Simulation summary

compound	case	theory	remark	mean energy of the Ti d level in the valence band (above the valence band edge) [eV]	bottom of the Ti d level in the valence band (above the valence band edge) [eV]	top of the Ti d level in the valence band (above the valence band edge) [eV]	filling of the Ti d level in the valence band [%]	share on Ti of the Ti d level in the valence band [%]
heavily titanium-doped silicon (Fd-3m, 3.12% of sites substituted, 1.5×10²¹ cm⁻³)	periodic charge-neutral doping, pristine r2SCAN lattice constants, SOC not included	HSE06 on r2SCAN geometries	not checked against measurements	-0.44	-0.47	-0.42	100	35